ordered Cs₀.₅Rb₀.₅BaP (space group P4̄m2, No. 115)
functional: HSE06
average electron effective mass: 0.27 mₑ